First-principles data

MgCdZnO3 (P3m1), (11-20) surface, 10.0 Å film; GGA-PBEsol; mean distance to the nearest neighbour: 1.966 Å; distance between the film's outermost nuclei: 8.960 Å; shortest distance between two atoms: 1.841 Å
RhCo (Pmmn), (100) surface, 9.1 Å film; DFT-LDA; mean distance to the nearest neighbour: 2.440 Å; distance between the film's outermost nuclei: 7.722 Å; shortest distance between two atoms: 2.372 Å